{"compound": "MgLu2N", "space_group": "P63/mmc", "system": "on the lattice of MgSc2N", "method": "HSE", "computed bandgap energy [eV]": 0.0}
{"compound": "Al3Ir4Hf", "space_group": "P4/mmm", "method": "HISS", "computed bandgap energy [eV]": 0.0}
{"compound": "GaNbO4", "space_group": "Pnc2", "method": "vdW-DF-C09", "computed bandgap energy [eV]": 3.1}
{"compound": "WSCl4", "space_group": "P-1", "system": "at 0.5 GPa", "method": "HISS", "computed bandgap energy [eV]": 3.2}
{"compound": "GdSeF", "space_group": "P4/nmm", "system": "on the lattice of GdSF", "method": "HSE", "computed bandgap energy [eV]": 1.2}
{"compound": "SrRh3Zn2", "space_group": "P6/mmm", "method": "HSE", "computed bandgap energy [eV]": 0.0}
{"compound": "Zn2SnSiBiAs3", "space_group": "P1", "method": "DFT-LDA", "remark": "doubtful: the gap is so narrow that the bands may be crossed or inverted", "computed bandgap energy [eV]": 0.1}
{"compound": "TiAgRbF6", "space_group": "P312", "system": "on the lattice of KAgTiF6", "method": "HSE", "computed bandgap energy [eV]": 4.8}
{"compound": "Mn2MgNAs", "space_group": "Cmcm", "method": "HSE", "remark": "doubtful: a missing or small moment may come from starting with too little spin, or none", "computed bandgap energy [eV]": 0.0}
{"compound": "ilmenite NiTiO3", "space_group": "R-3", "method": "r²SCAN+rVV10", "remark": "not the ground state", "computed bandgap energy [eV]": 2.1}
{"compound": "Co3IrRu2Ta2", "space_group": "C2/m", "method": "HISS+SOC", "computed bandgap energy [eV]": 0.0}
{"compound": "CrTi2", "space_group": "Cmcm", "system": "-1.5% biaxial strain in the (001) plane", "method": "HSE", "computed bandgap energy [eV]": 0.0}
{"compound": "Al6PAs5", "space_group": "C222", "system": "-1.5% biaxial strain in the (001) plane", "method": "r²SCAN", "computed bandgap energy [eV]": 1.6}
{"compound": "platinum(II) sulfide", "space_group": "P42/mmc", "method": "HSEsol", "computed bandgap energy [eV]": 1.6, "measured": "optical gap = 0.8 eV (tetragonal, B17, polycrystal)"}
{"compound": "BiSr2Br", "space_group": "R-3m", "method": "HISS", "computed bandgap energy [eV]": 1.3}
{"compound": "Zn2Cd3Se4Te", "space_group": "Cm", "method": "AK13", "computed bandgap energy [eV]": 1.9}